First-principles data

Task: estimate the PBE result for monoclinic MgZn2Cd3O6 (space group Cm) (remark: doubtful: it includes the strain energy of another functional's geometry).
Answer: E_mix (ref. MgZn5O6 and MgCd5O6, both P31m) 5.967 meV per atom